Simulation summary

Crystal & Symmetry & Case & Functional & Electron affinity [eV] \\
\hline
akimotoite (magnesium metasilicate) & #148 & (11-20) surface, slab thickness = 7.1 Å & DFT-LDA & 3.4 \\
trigonal ordered Mg0.5Zn0.5O (11-20) & #156 & slab thickness = 4.9 Å & HSE06@PBE & 3.1 \\